First-principles data

r2SCAN+U gives SrCrAmNbO6 in F-43m a Cr atomic magnetic moment μ(Cr) of -2.31 Bohr magnetons, an Am atomic magnetic moment μ(Am) of 6.36 Bohr magnetons and a Nb atomic magnetic moment μ(Nb) of 0.07 Bohr magnetons.